## amorphous-phase InGaZnO4, Zn atom (bonded to 4 O; 3.47 Å from the defect) at an O vacancy holding one H (charge +1; as H on metal; the missing O was bonded to 3 In and 1 Zn; nearest metals In at 2.1 Å, In at 2.3 Å, In at 2.4 Å, Zn at 2.4 Å and Zn at 3.0 Å)
HSE06 on r2SCAN geometries results
remark: such values missed their lab check; a learned potential made the glass
⁶⁷Zn NMR quadrupolar coupling parameter C_Q: 20.1 MHz

## amorphous oxide with a metal composition of In:Ga:Zn = 4:2:3, Zn atom (bonded to 4 O; 3.83 Å from the defect) at an O vacancy (charge +2; the missing O was bonded to 1 In, 1 Ga and 1 Zn; nearest metals Zn at 2.2 Å, In at 2.2 Å, Ga at 2.3 Å, Zn at 3.3 Å and In at 3.4 Å)
LAK on r2SCAN geometries results
remark: such values missed their lab check; a learned potential made the glass
⁶⁷Zn NMR quadrupolar coupling parameter C_Q: -18.2 MHz